formula, theory, remark, minimum bond length from adsorbed-species carbon to surface ruthenium [Å], minimum bond length from adsorbed-species hydrogen to surface ruthenium [Å], length of the longest C-C bond within the adsorbed species [Å], length of the C–H bond in the adsorbed state [Å]
cyclic surface species [C(CH(CH₃)₂)CH₂CH₂C(CH₃)CHCH] on Ru(10-11), rev-vdW-DF2, "some starts fell apart, so it may be short-lived", 2.17, 1.80, 1.54, 1.26